DFT results

ordered Cd0.6Hg0.4Se0.4Te0.6 (space group Cm), neutral selenium vacancy defect (next to 1 Cd and 3 Hg), relative to the pure elements, supercell of 30 atoms by TPSS (remark: doubtful: it includes the strain energy of another functional's geometry) => formation enthalpy 1.33 eV